Simulation summary

1. aqueous conversion of [Mn(C3H2O4)2(H2O)2]²⁻ (octahedral, sextet, ligand bound by 4 carboxyl O) to [Mn(C3H2O4)2]²⁻ (tetrahedral, sextet, ligand bound by 4 carboxyl O), balanced by liquid water; ligand, in any protonation state: malonate: PBE0-D3(BJ)/SMD//B3LYP-D4 with no outer waters (remark: not checked against measurements) standard Gibbs energy change at 25 °C 6.9 kJ/mol